First-principles data

## LiPH2Se2 (C2/m)
diffusion Monte Carlo on cohesion (with LDA's fixed nodes) results
cohesive energy by diffusion Monte Carlo: 2.91 eV per atom

## NH₄CaCl₃ (Pmc2₁)
diffusion Monte Carlo on cohesion (with LDA's fixed nodes) results
cohesive energy by diffusion Monte Carlo: 3.62 eV per atom

## K2Se3 (Cmc21)
diffusion Monte Carlo on cohesion (with LDA's fixed nodes) results
cohesive energy by diffusion Monte Carlo: 2.82 eV per atom

## C₆H₂N₂TeBr₂ (P2₁/c)
diffusion Monte Carlo on cohesion (with LDA's fixed nodes) results
cohesive energy by diffusion Monte Carlo: 4.78 eV per atom

## SbAsSe₃ (Pnma)
diffusion Monte Carlo on cohesion (with LDA's fixed nodes) results
cohesive energy by diffusion Monte Carlo: 2.76 eV per atom

## K₈Sb₂Se (P3m1)
diffusion Monte Carlo on cohesion (with LDA's fixed nodes) results
cohesive energy by diffusion Monte Carlo: 2.03 eV per atom

## MgSb₂Se₄ (Cmc2₁)
diffusion Monte Carlo on cohesion (with LDA's fixed nodes) results
cohesive energy by diffusion Monte Carlo: 3.028 eV per atom

## C₁₂TeF₁₀ (P2₁)
diffusion Monte Carlo on cohesion (with LDA's fixed nodes) results
cohesive energy by diffusion Monte Carlo: 5.14 eV per atom

## Ba3S4I2 (C2/m)
diffusion Monte Carlo on cohesion (with LDA's fixed nodes) results
cohesive energy by diffusion Monte Carlo: 4.07 eV per atom

## Ba₃Si₆O₁₂N₂ (P3̄)
diffusion Monte Carlo on cohesion (with LDA's fixed nodes) results
cohesive energy by diffusion Monte Carlo: 6.29 eV per atom

## K₃NaP₂O₆F₂ (P3̄m1)
diffusion Monte Carlo on cohesion (with LDA's fixed nodes) results
cohesive energy by diffusion Monte Carlo: 4.67 eV per atom

## GaN
diffusion Monte Carlo on cohesion (with LDA's fixed nodes) results
cohesive energy by diffusion Monte Carlo: 4.71 eV per atom
experiment: cohesive energy 4.48 eV per atom (wurtzite)

## MgSO4 (Pnma)
diffusion Monte Carlo on cohesion (with LDA's fixed nodes) results
cohesive energy by diffusion Monte Carlo: 4.70 eV per atom
experiment: MgSO4 (phase not stated): cohesive energy 4.668 eV per atom (from formation enthalpy)

## Mg₂TeO₅ (C2/c)
diffusion Monte Carlo on cohesion (with LDA's fixed nodes) results
cohesive energy by diffusion Monte Carlo: 4.39 eV per atom

## NaCaCl₃ (R3̄)
diffusion Monte Carlo on cohesion (with LDA's fixed nodes) results
cohesive energy by diffusion Monte Carlo: 3.87 eV per atom

## SiF₄ (I4̄3m)
diffusion Monte Carlo on cohesion (with LDA's fixed nodes) results
cohesive energy by diffusion Monte Carlo: 5.06 eV per atom

## SbSOF₉ (Pnma)
diffusion Monte Carlo on cohesion (with LDA's fixed nodes) results
cohesive energy by diffusion Monte Carlo: 3.44 eV per atom

## Mg₂TeSe (R3m)
diffusion Monte Carlo on cohesion (with LDA's fixed nodes) results
cohesive energy by diffusion Monte Carlo: 3.30 eV per atom

## delta′-SrSiO₃
diffusion Monte Carlo on cohesion (with LDA's fixed nodes) results
cohesive energy by diffusion Monte Carlo: 6.20 eV per atom

## CsHPO₃F (P1̄)
diffusion Monte Carlo on cohesion (with LDA's fixed nodes) results
cohesive energy by diffusion Monte Carlo: 4.54 eV per atom

## Sr2BN2F (Pnma)
diffusion Monte Carlo on cohesion (with LDA's fixed nodes) results
cohesive energy by diffusion Monte Carlo: 5.34 eV per atom

## CaC₅H₂O₄N₂·H₂O (P2₁/c)
diffusion Monte Carlo on cohesion (with LDA's fixed nodes) results
cohesive energy by diffusion Monte Carlo: 5.21 eV per atom

## Ba₂Sc₂O₅ (Pbam)
diffusion Monte Carlo on cohesion (with LDA's fixed nodes) results
cohesive energy by diffusion Monte Carlo: 6.22 eV per atom

## Ba3Sb2O (Pbam)
diffusion Monte Carlo on cohesion (with LDA's fixed nodes) results
cohesive energy by diffusion Monte Carlo: 4.01 eV per atom

## MgAl₂Te₄ (I4̄)
diffusion Monte Carlo on cohesion (with LDA's fixed nodes) results
cohesive energy by diffusion Monte Carlo: 3.40 eV per atom

## Sr₃MgO₄ (Amm2)
diffusion Monte Carlo on cohesion (with LDA's fixed nodes) results
cohesive energy by diffusion Monte Carlo: 4.99 eV per atom

## CaAl₄Si₂O₁₀(OH)₂ (Cc)
diffusion Monte Carlo on cohesion (with LDA's fixed nodes) results
cohesive energy by diffusion Monte Carlo: 6.02 eV per atom

## Li₂SiO₃ (Cmc2₁)
diffusion Monte Carlo on cohesion (with LDA's fixed nodes) results
cohesive energy by diffusion Monte Carlo: 5.52 eV per atom

## KBa₂IO₆ (Fm3̄m)
diffusion Monte Carlo on cohesion (with LDA's fixed nodes) results
cohesive energy by diffusion Monte Carlo: 4.14 eV per atom

## NaCN2H (Pbcm)
diffusion Monte Carlo on cohesion (with LDA's fixed nodes) results
cohesive energy by diffusion Monte Carlo: 4.49 eV per atom

## Sr₂NCl (R3̄m)
diffusion Monte Carlo on cohesion (with LDA's fixed nodes) results
cohesive energy by diffusion Monte Carlo: 4.06 eV per atom

## Ba₂SrSeO₆ (Fm3̄m)
diffusion Monte Carlo on cohesion (with LDA's fixed nodes) results
cohesive energy by diffusion Monte Carlo: 4.66 eV per atom